DFT results

compound; symmetry; case; functional; remark; result
CH3OH adsorbed on Sc/Si-terminated ScSi(010) (axes c < a < b); -; -; rev-vdW-DF2; "this method missed its lab check on binding energies; the program warned about an electronic state"; "ΔG of adsorption at 200 °C and a pressure of 10 Pa, harmonic adsorbate model 0.21 eV; ΔG of adsorption at 300 °C and a pressure of 10 Pa, harmonic adsorbate model 0.43 eV; ΔG of adsorption at 400 °C and a pressure of 10 Pa, harmonic adsorbate model 0.66 eV"
the gas-phase dissociation BeF2 → BeF + F; -; -; CCSD(T)//ωB97X-D3(BJ); not checked against measurements; bond dissociation energy (BDE) at 0 K 7.26 eV
*Al(N(CH3)2)3 + *TiBr4 → *Al(N(CH3)2)3Br + *TiBr3 step over the Al-terminated γ-TiAl (110) facet; -; -; RPBE//rev-vdW-DF2; "this method puts whole depositions too far uphill; may include the slab's own magnetism"; energy change of the surface reaction, each species adsorbed on its own 0.28 eV
w-Al0.75Sc0.25N with 6.25% Si and 2.08% compensating vacancies on the cation sublattice; -; (0001) film at +2% biaxial strain, one quasi-random Al32Sc12Si3N48 cell; r2SCAN+rVV10; not checked against measurements; c-axis longitudinal speed of sound under open-circuit conditions 8.91 km s⁻¹
amorphous In-Ga-Zn oxide (In:Ga:Zn = 2:1:1); -; "O vacancy (charge +1; the missing O was bonded to 1 In, 1 Ga and 1 Zn; nearest metals Zn at 1.7 Å, Ga at 2.0 Å, In at 2.2 Å, Ga at 2.8 Å and Zn at 3.5 Å)"; HSE06; "not checked against measurements; a learned potential made the glass; it may ionize in a larger cell"; E(q) − [E(q+1) + E(q−1)]/2 (positive means charge state q is never stable) 0.81 eV
transition state of the gas-phase oxygen transfer PtCl2(CO) + N2O → PtOCl2(CO) + N2; -; triplet path, step 1 of 2; ωB97X-D3(BJ); -; "distance between the N and O atoms whose bond is broken in the reaction 1.28 Å; MBO(N–O) for the bond broken during the reaction 1.21; d(Pt–O) for the bond formed by the reaction 2.12 Å; Mayer bond order of the Pt–O bond formed in the reaction 0.40"
gas-phase dissociative ionization e⁻ + AlMe2Br → AlMe2 + Br⁺ + 2 e⁻; -; -; B2GP-PLYP-D3(BJ)//ωB97X-D3(BJ); not checked against measurements; Eth (thermochemical, 0 K) 16.21 eV
gas-phase dissociation Si(OSiH3)⁺ → Si + SiH3O⁺ (rearranged); -; -; ωB97M-V//ωB97X-D3(BJ); not checked against measurements; energy of dissociation at 0 K 5.31 eV
silicon (Si); Fd-3m, cubic; interstitial O at the Lomer edge dislocation, Burgers vector 1/2⟨110⟩, line along ⟨110⟩, glide plane (001), core structure: 5/7 ring, one defect per 15.4 Å of line; r2SCAN; the crystal between the cell's cores is strongly sheared; "nearest-neighbor distance of O at the dislocation core, charge state 0 1.65 Å; Löwdin charge on O at the dislocation core in charge state 0 -0.79 e; distance of the lowest-energy site from the dislocation core centre, charge state 0 2.4 Å; percentage excess in Voronoi volume, in the pristine core, at its preferred site in charge state 0 9.9 %"
BuNH2 adsorbed on hydroxylated anatase TiO2(001), with 4.7 terminal OH per nm²; -; coverage 0.78 per nm², intact; r2SCAN+rVV10; "the real surface's reconstruction is left out; at best metastable, as a reacted form is lower in r2SCAN+rVV10"; "shortest N(adsorbate)-Ti(surface) bond length 2.25 Å; largest Δd(C-N) on adsorption 0.020 Å"
baddeleyite-type hafnia; -; Si atom occupying a Hf lattice site (SiHf), neutral, Si relaxed off the site, 1e20 defects/cm³; r2SCAN + T-matrix and Boltzmann transport; "this method missed its lab check; the host's anharmonic force constants fit less well than usual"; "average defect scattering rate of 1.5 THz phonons from mass contrast alone 0.72 ns⁻¹; average defect scattering rate of 2 THz phonons from mass contrast alone 2.2 ns⁻¹; average defect scattering rate of 3 THz phonons from mass contrast alone 13 ns⁻¹; average defect scattering rate of 4 THz phonons from mass contrast alone 37 ns⁻¹; average defect scattering rate of 6 THz phonons from mass contrast alone 51 ns⁻¹; average defect scattering rate of 8 THz phonons from mass contrast alone 19 ns⁻¹"
TS of the oxidative addition Rh(CH2CHCH2)(CO)2(g) + SiH2Cl2(g) → Rh(CH2CHCH2)(SiH2Cl)Cl(CO)2(g); -; singlet path; ωB97X-D3(BJ); -; "Si···Cl separation in the bond undergoing cleavage 2.21 Å; Mayer bond index of the breaking Si···Cl bond 0.79; interatomic distance R(Rh-Si) of the incipient bond 2.57 Å; Mayer bond order of the forming Rh-Si bond 0.48; interatomic distance R(Rh-Cl) of the incipient bond 2.52 Å; Mayer bond order of the forming Rh-Cl bond 0.42"
amorphous gallium zinc oxide with an atomic Ga:Zn ratio of 1:1; -; "Zn atom (bonded to 5 O; 2.83 Å from the defect) at interstitial H (charge -1; as H on metal; nearest metals Zn at 1.7 Å, Zn at 1.9 Å, Zn at 2.3 Å, Zn at 2.8 Å and Zn at 3.0 Å)"; LAK on r2SCAN geometries; "such values missed their lab check; a learned potential made the glass; usually not the lowest form at this charge; includes a lasting rearrangement of the glass"; ⁶⁷Zn NQCC (C_Q) 13.6 MHz
monolayer CdBr2 on monolayer InSe in antiparallel AbbA BaC stacking; -; sites lettered from the bottom, anions in capitals, strained to a common lattice; LDA; not checked against measurements; "interlayer spacing d (between the facing atomic planes) 3.007 Å; potential step (top vacuum minus bottom vacuum) 81.3 mV; wavenumber of the rigid-layer shear mode 13.0 cm-1; rigid-layer breathing mode frequency 26.0 cm-1"
gas-phase reaction Ti(CF3)Cl3 → TiCl3 + CF3; -; -; r2SCAN-D4//PBE0-D3(BJ); -; bond dissociation enthalpy at 298 K 203.0 kJ mol⁻¹
non-crystalline SiO2 with 4.1 surface OH groups per square nanometer; -; "(cyclopentadienyl)tris(dimethylamido)hafnium adsorbed on a full inhibitor layer of methanesulfonic acid (bound by MeSO3H + OH* → CH3SO3* + H2O; 3.4 per nm²), 1.45 nm² cell"; r2SCAN+rVV10; "not checked against measurements; one patch of a glass that a learned potential made; the slab has a lower form"; molecular adsorption energy, E(surface + molecule) − E(surface) − E(molecule) -0.74 eV
amorphous In2O3; -; "O atom (bonded to 3 In; 3.48 Å from the defect) at an O vacancy holding one H (charge +1; as H on metal; the missing O was bonded to 3 In; nearest metals In at 2.1 Å, In at 2.3 Å, In at 3.1 Å, In at 3.7 Å and In at 3.9 Å)"; r2SCAN; "not checked against measurements; a learned potential made the glass; includes a lasting rearrangement of the glass; without the cell's charged background, about 0.2 eV higher per unit of positive charge; with the core hole its sign may differ"; "initial-state oxygen 1s core-electron binding energy minus its mean value in the film without defects 0.66 eV; initial-state O 1s core-level shift (CLS) from the same atom's binding energy in the pristine structure -0.11 eV"
gas-phase reaction Ru(EtCp)Et(CO)2 → RuEt(CO)2 + EtCp; -; -; a collision-limit estimate on PBE0-D3(BJ); not checked against measurements; "upper-limit estimate of log10(k∞ / s⁻¹) at T = 200 °C -17.8; upper-limit estimate of log10(k∞ / s⁻¹) at T = 300 °C -11.0; upper-limit estimate of log10(k∞ / s⁻¹) at T = 400 °C -6.2"
hafnium silicate (HfSiO4); I41/amd, tetragonal; O vacancy defect (VO), net spin 0 μB at charge +2 and 1 μB at charge +1; HISS; "one charge is never the lowest (negative U); such values missed their lab check"; "vertical optical emission energy, conduction band to defect, charge +2 before capture 1.65 eV; E_opt (vertical), electron photoionization to the conduction band from charge +1 6.74 eV; vertical luminescence energy for valence-band hole capture, initial defect charge +1 1.46 eV; vertical optical transition energy for hole ionization at q = +2 6.56 eV"
Rh(111)/bcc Ta(110) CSL heterointerface containing Cl; -; one solute atom per 0.75 nm², matched at 6:5 surface cells, rotated by 19.5°, Ta strained by -0.4% and -2.4%; PBEsol; "not checked against measurements; an idealized interface, with no sites tried inside the Ta"; solute binding energy at the most stable site relative to a substitutional site in bulk Rh, negative if bound -0.90 eV
BiPtSe; P213; r2SCAN structure; PBEsol; -; resistivity–mean free path product, constant-λ approximation 20.6 ×10⁻¹⁶ Ω m²
the gas-phase dissociative ionization e⁻ + GaMe3(AsH3) → GaMe3⁺ + AsH3 + 2 e⁻; -; -; ωB97M-V//ωB97X-D3(BJ); not checked against measurements; Eth (thermochemical, 0 K) 8.78 eV
Pca2_1 HfO2:(Y,Ti) with 12.5% Y and 6.25% Ti on the cation sublattice and 3.12% charge-compensating V_O on the O sublattice; -; stress-free, one quasi-random Hf26Y4Ti2O62 cell; r2SCAN+rVV10; "not checked against measurements; the polar phase is strongly distorted"; "lattice parameter a 5.200 Å; lattice constant b 5.069 Å; c-axis lattice constant 5.080 Å"
prereactive complex in the gas-phase abstraction reaction of H atoms with MoF6 forming MoF5 and HF; -; doublet; r2SCAN-D4//ωB97X-D3(BJ); not checked against measurements; 298 K enthalpy referenced to the isolated reactants 0.8 kJ mol⁻¹